dimerized Ge(100) (2×1) with one Ge-H bond on every dimer atom vs. a-SiO2 with [OH] = 4.1 nm⁻², initial uptake of PCl3 with no inhibitor, partial pressure of the precursor: 10 Pa by transition-state theory on optB88-vdW//r²SCAN+rVV10 (no better than guessing on published processes) (remark: r2SCAN+rVV10 missed its lab check on sticking probabilities; first steps on ideal surfaces, not a film's selectivity; one patch of a glass that a learned potential made; the limits are for a further step that takes 1 s or no time; the slab has a lower form; this approach missed its lab check on selectivity; uptake on H-terminated Ge is rough) => lower-limit uptake-rate ratio of hydrogen-passivated germanium to SiO2 at 400 °C (log10 scale) -4.6, lower-limit uptake-rate ratio of hydrogen-passivated germanium to SiO2 at 500 °C (log10 scale) -5.7, lower-limit uptake-rate ratio of hydrogen-passivated germanium to SiO2 at 600 °C (log10 scale) -6.5